DFT results

r²SCAN gives the (2-1-12) surface of Ca6Sc2O9 (P-31m) a surface energy σ of 0.76 J/m². HSEsol predicts that Mg₁₃InTe₇Se₇ (P1) has a computed bandgap of 1.61 eV.